Task: estimate the r²SCAN+D3(BJ) result for a P_S center (next to 1 Mo and 2 Ti) in monoclinic Mo₃TiS₂Se₆ (space group Cm, No. 8) (1-in-4 replacement).
Answer: DOS within ~0.4 eV of E_F 0.329 states/eV per atom

Q: What does hybrid DFT (HSE06) give for tetragonal Ga₃Fe (space group P4₂/mnm, No. 136)?
A: The calculated widest DOS gap near the Fermi level E_F is 0.925 eV and the calculated energy separation between the highest filled and lowest empty states is 0.925 eV.

Task: estimate the HSE12 result for AgZn4 (space group I4/mmm).
Answer: calculated E_g 0.00 eV

Q: What does PBE0 give for BaCF (space group C2/m)?
A: The calculated widest DOS gap near the Fermi level E_F is 5.397 eV and the calculated energy separation between the highest filled and lowest empty states is 5.397 eV.

Q: What does SevenNet-0 (machine-learned potential) give for tetragonal Pd₂Pt₅Mg (space group I4/mmm, No. 139)?
A: The ΔE_f is -0.30 eV per atom.

Task: estimate the DFT (r2SCAN) result for a (100)-oriented surface of orthorhombic Hg₂MgSe₃ (space group Imm2, No. 44) (10.8 Å thick film).
Answer: E_vac − E_CBM 4.54 eV

Q: What does hybrid DFT (HSE06) give for InAsS3Se (space group P1)?
A: The a is 5.893 Å, the lattice constant b is 6.010 Å, the unit-cell parameter c is 6.289 Å, the D_calc is 3.616 g/cc, the average nearest-neighbor distance is 2.247 Å and the As–neighbour distance averaged over the 4 closest atoms is 2.206 Å.

Task: estimate the DFT (PBEsol) result for orthorhombic HfInAgS₃ (space group Cmcm, No. 63).
Answer: ΔE_f -0.91 eV per atom